Simulation summary

1. HfW₂MoSi₇As (Cmmm), dopants on mutually distant sites: WC (remark: doubtful: it includes the strain energy of another functional's geometry) energy of the pair relative to the two isolated defects 0.088 eV